First-principles data

zinc blende BP, Pb at the B position by DFT-HSE06 (remark: this charge state isn't settled) => nearest-neighbour Pb–P distance, charge state +1 2.34 Å, displacement of Pb from the lattice site in charge state +1 0.07 Å, nearest-neighbour Pb–P distance, charge state 0 2.36 Å, displacement of Pb from the lattice site in charge state 0 0.08 Å
amorphous InGaO_x (In/Ga = 1/5), Ga atom (neighbours O at 1.84, 1.88, 1.94, 1.95 and 2.30 Å; nearest metal Ga at 2.81 Å; 4.32 Å from the defect) at an O vacancy with one H 3.0 Å away (charge 0; as H on metal; the missing O was bonded to 3 Ga; the metals nearest to the vacant site are Ga at 1.6 Å, Ga at 1.8 Å, Ga at 2.2 Å, Ga at 3.5 Å and Ga at 3.5 Å) by DFT-r2SCAN (remark: not checked against measurements; a learned potential made the glass; this method's Ga and In couplings were 30 to 70% too small in two measured radicals; the isotropic part lacks core polarization; this form is never the stable one in HSE06) => isotropic average Tr(A)/3 of the ⁶⁹Ga hyperfine tensor 76.0 MHz, gallium-69 principal hyperfine value of least magnitude 73.6 MHz, intermediate-magnitude ⁶⁹Ga A-tensor principal component 74.1 MHz, principal value of A(⁶⁹Ga) with the largest magnitude 80.4 MHz
hydroxylated α-Al2O3(0001) slab carrying 15.3 bridging OH groups per square nanometre, reaction O-AlMeCl* + H2O2 → O-AlCl(OMe)* + H2O (oxidant's insertion; following O-H* + AlMe2Cl → O-AlMeCl* + CH4; the grafted Al is bonded to one O and two OH of the surface), 1.37 nm² supercell by RPBE//r²SCAN+rVV10 (remark: not checked against measurements) => effective barrier with desorption included (largest climb from any state to a later one along the reaction path) 0.47 eV
conversion of adsorbed CH3CH2I to adsorbed CH2CH2I plus adsorbed hydrogen on Ru(0001) covered beforehand by 1.3 COD per nm², 1.59 nm² cell, cod: 1,5-cyclooctadiene by harmonic transition-state theory on optB88-vdW//rev-vdW-DF2 (remark: the same calculation in rev-vdW-DF2 missed its lab check on clean surfaces' barriers; any barrier to entering the layer is left out; the saddle is mainly another motion than the bond's breaking; may be too fast, as any rise to the separated fragments isn't counted; a reactant or product has no intact minimum; further bonds break past the saddle) => log10 of the reactive sticking probability at 300 °C, assuming no blocking by the layer 0.0
N_O point defect close to the interface of amorphous SiO2 on amorphous InGaZnO4, site with 1 Ga, 1 In and 1 Zn neighbors in amorphous InGaZnO4, 6.5 Å away from interface 1 by DFT-HSE06 (remark: one site in one model; a metastable level; the glass itself may hold the carrier; includes a wider rearrangement of the stack; not converged with the cell's size; an unsure charge correction; this method missed its lab check) => defect level (+3/+2) above E_V of a-InGaZnO4 2.25 eV, conduction band minimum of amorphous InGaZnO4 minus the (+3/+2) charge transition level 0.37 eV, defect level (+3/+2) above E_V of a-SiO2 2.61 eV, conduction band minimum of amorphous SiO2 minus the (+3/+2) charge transition level 4.86 eV
RhSi (Pnma, #62), S in an interstitial position, lowest-energy configuration, first shell of S: 1 Si + 3 Rh, host Si no longer on lattice sites, S chemical potential from S2 gas by RPBE on rescaled r²SCAN geometries (remark: not checked against measurements) => dissolution energy neglecting zero-point vibrations 3.18 eV, solution energy including r2SCAN zero-point energy 3.24 eV
gaseous SnF4(OMe2), name: (dimethyl ether)tetrafluorotin by binary-encounter-Bethe (BEB) theory on G0W0 levels//ωB97X-D3(BJ) (remark: not checked against measurements) => electron ionization (EI) cross-section peak energy 98 eV
monoclinic ZrO2 (P21/c), Sc on Zr's site, net spin 2 μB at charge +1 and 1 μB at charge 0, in a metastable form at charge 0 by HISS (remark: the same atoms are lower as another defect; such values missed their lab check) => classical (Franck-Condon) emission energy for radiative electron capture at charge +1 3.76 eV
B(OH)F-OSi(OH)3 + H2F3⁻ reaction in water (B–O cleavage, borosilicate glass cluster model), associative pathway, 3 additional explicit waters, etchant concentration 1 mol/L by ωB97M-V/C-PCM//B3LYP-D4 (remark: this method missed its lab check; the change with temperature is unreliable; rough, as its top isn't a saddle) => log10 k (Eyring, per bond, k in s⁻¹, 80 °C, 1 M etchant) 6.0
Ga3AlP4 (P-43m), Ca on Al's site, an ordered alloy, in the growth that favours it most, with chemical potentials relative to the elements of -2.4 eV for Ca and -1.25 eV for Al by r²SCAN with HSE06 band edges + a polaron self-interaction correction (remark: not converged with the cell's size; not checked against measurements) => defect formation energy of the 0 charge state for E_F at the valence band edge 3.07 eV
gas-phase dissociation Ti(SiH3)(NMe2)3⁺ (rearranged) → Ti(SiH3)(NMe2)2 + NMe2⁺ (rearranged) by ωB97M-V//ωB97X-D3(BJ) (remark: not checked against measurements) => fragmentation energy at 0 K 3.36 eV
Ru on Hf's site in amorphous Hf41Si11N48, mean over sites by RPBE on r²SCAN geometries (remark: not checked against measurements; a learned potential made the glass; some hops don't start from their lowest state; sites were chosen for an easy hop of the host's atom) => attractive interaction energy with a neighbouring Hf vacancy (negative if repulsive) -0.68 eV
Ti substituting for Si at the coincidence interface of Si-terminated CoSi2(111) with N-terminated WC-type TaN(0001), substituting on the most compressed Si site, one solute atom per 0.86 nm², matched at 7:12 surface cells, rotated by 10.9°, TaN strained by -2.2% and -2.2% by DFT-r2SCAN (remark: not checked against measurements; an idealized interface, with no sites tried inside the TaN; a lower structure may exist; the clean interface may be only metastable) => segregation energy from substitutional solution in the CoSi2 bulk (negative when the solute is bound) -2.11 eV
CHCHCCHCHCHCCH/Rh(100) adsorption system by rev-vdW-DF2 => nearest surface Rh distance from adsorbate C 2.00 Å, longest C-C bond length in the adsorbate 1.46 Å
w-AlN, complex formed by Mg at the Al position and H in an interstitial position, charge -1, spin 1/2, about Cs symmetry, nucleus: Al with 4 N at 1.87 to 1.92 Å and 1 H at 1.97 Å, 1.97 Å from the atom with the most spin, mean of 2 alike by DD-PBE0 on HSE06 geometries (remark: this charge is never the stable one) => ²⁷Al quadrupolar coupling constant -1.71 MHz, site spin magnetisation (Voronoi-cell integration) 0.004 electrons
α-quartz SiO2 (P3221), Ga on Si's site next to interstitial Na, in its lowest form at each charge by DFT-r2SCAN (remark: the supercell may bias an open shell's anisotropy; not checked against measurements) => linear strain dependence of the formation energy under in-plane biaxial tension on (001), defect charge +1, Fermi level pinned at the valence band edge -111 meV/%, strain derivative of the defect formation energy for uniaxial stress along [100] (tensile strain positive), charge state +1, E_F at the VBM, minimum over defect orientations -83 meV/%, max. dE_f/dε over orientations (uniaxial stress ∥ [100], tensile ε > 0, q = +1, E_F = E_VBM) 9 meV/%
non-crystalline In–Ga–Zn oxide with [In]:[Ga]:[Zn] = 1:3:6, Zn atom (bonded to 3 O; to 4 O without the defect; 1.70 Å from the defect) at an O vacancy with one H 2.3 Å away (charge -1; as H on metal; the missing O was bonded to 1 Ga and 3 Zn; the metals nearest to the vacant site are Ga at 1.5 Å, Zn at 1.7 Å, Zn at 1.7 Å, Zn at 2.6 Å and In at 3.4 Å) by HSE06 on r²SCAN geometries (remark: such values missed their lab check; a learned potential made the glass; metals trap two of the electrons, and in HSE06 such forms are almost never as stable as charge +1) => C_Q (e²qQ/h) of ⁶⁷Zn 13.2 MHz
non-crystalline In–Ga–Zn oxide with [In]:[Ga]:[Zn] = 3:2:1, Zn atom (neighbours O at 1.93, 1.99, 2.01 and 2.06 Å; nearest metal Ga at 2.86 Å), melt-quench model no. 4, without defects by DFT-r2SCAN (remark: not checked against measurements; a learned potential made the glass) => Zn 1s binding energy shift without final-state effects, relative to the Zn average in the defect-free film 0.15 eV
monoclinic HfO2 (P21/c, #14), complex formed by Nb at the Hf position and F in an interstitial position, charge -1, spin 1/2, about C1 symmetry, nucleus: O with 1 Nb at 2.02 Å and 2 Hf at 2.08 to 2.13 Å, 2.02 Å from the atom with the most spin by DFT-HSE06 => principal component of A(¹⁷O) with the smallest absolute value -3.57 MHz, principal component of A(¹⁷O) with the second-largest magnitude 5.77 MHz, ¹⁷O A-tensor eigenvalue of largest magnitude 7.95 MHz, core-polarization contribution to the ¹⁷O isotropic hyperfine coupling constant 0.23 MHz
gas-phase protolysis Pt(CH3)CpCl2 + HCl → PtCpCl3 + CH4 by PW6B95-D3(BJ)//ωB97X-D3(BJ) (remark: the same calculation in ωB97M-V missed its lab check on activation energies) => enthalpy of the singlet transition state relative to the separated reactants at 298 K 149.8 kJ/mol
interstitial H in the subsurface of ferromagnetic Ni(100), 1.8 × 10¹⁴ H atoms/cm², most stable position in the 2.15–4.3 Å depth range by r²SCAN+rVV10 on rescaled rev-vdW-DF2 geometries (remark: the same calculation in rev-vdW-DF2 missed its lab check on pure metals) => E − E(H on surface) 0.72 eV
elementary step SiCl2* → SiCl* + Cl* on the Si termination of Mo3Si(110) at 14.8 nm⁻² N precoverage, surface cell area 1.35 nm² by rev-vdW-DF2 (remark: this method missed its lab check on clean surfaces' barriers; the layer has a lower arrangement that the search missed; the surface itself rearranges; may include a further rebuilding of the surface; any barrier to entering the layer is left out) => TS energy vs. gas-phase reactant -1.88 eV
Si2N2O/Si(001) interface, N vacancy (charge +1; 2.7 Å into the amorphous Si2N2O from the interface; nearest its centre are O at 0.7 Å, Si at 1.9 Å and Si at 1.9 Å) in a stack by PBEsol on HSE06 geometries (remark: atoms' shifts narrowly missed their lab check; one small model of the interface; atoms move off their sites) => change in initial-state O 1s binding energy caused by the defect at one atom 0.7 Å from its centre 2.28 eV, initial-state Si 2p core-level shift (CLS) in binding energy due to the defect for a single atom at 1.9 Å from its centre (lower in value of 2 inequivalent sites there) 1.18 eV, defect-induced initial-state Si 2p binding-energy shift for one atom 1.9 Å from the defect center (higher-valued of 2 site types at that distance) 1.27 eV, change in initial-state Si 2p binding energy caused by the defect at one atom 2.3 Å from its centre 1.15 eV, initial-state N 1s core-level shift (CLS) in binding energy due to the defect for a single atom at 2.6 Å from its centre (lower in value of 2 inequivalent sites there) 0.75 eV, defect-induced initial-state N 1s binding-energy shift for one atom 2.6 Å from the defect center (higher-valued of 2 site types at that distance) 0.99 eV
A-type La2O3, complex formed by Hf at the La position and the O vacancy, charge +3, on the O site with 4 La at 2.37 to 2.45 Å, atom: O with 1 Hf at 2.15 Å and 4 La at 2.64 to 2.83 Å, 2.2 Å from the defect by DFT-r2SCAN => QTAIM atomic charge of O in the ground state -1.41 e, change in O Bader charge relative to the perfect crystal 0.03 e